First-principles data

Ba3ZrRu2O9 in P-3m1 | PBEsol | density of states within about 0.4 eV of the Fermi level: 0.311 states/eV per atom | spin polarisation near the Fermi level: -22.69 % | largest spin moment on one atom: 1.337 μB
MgSnO2 in P4/nmm | r2SCAN | density: 4.870 g/cm³ | mean distance to the nearest neighbour: 2.048 Å | lattice constant a: 3.869 Å | lattice constant c: 7.971 Å